- ZrPtS2Te2 [P3m1]: rVV10 elastic constant C44 7.16 GPa, Poisson's ratio (Hill average) 0.302
- Cs2AuCl [Cmcm], +2.4% biaxial strain in the (001) plane: PET-OMat-S+D3(BJ) (machine-learned potential) energy relative to the unstrained cell 3.077 meV/atom, mean in-plane stress, positive in tension 0.485 GPa
- WTi4C5 [P-6m2]: MACE-MPA-0 (machine-learned potential) lowest optical phonon at the zone centre (negative if imaginary) 45.35 cm⁻¹
- Pb3CdS2Se2 [R3m], -1.5% uniaxial strain along [11-20]: PBEsol volume 25 Å³ per atom
- Ti2PtN [R-3m]: BEEF-vdW volume 13 Å³ per atom
- SrCaBiI [R3m]: r²SCAN volume 39 Å³ per atom
- YMoN3 [Ama2], +1.5% biaxial strain in the (010) plane, other dimensions held: HSE06 computed smallest direct gap 2.224 eV
- YScAl2N4 [C2/m]: RS-DDH computed smallest direct gap 2.686 eV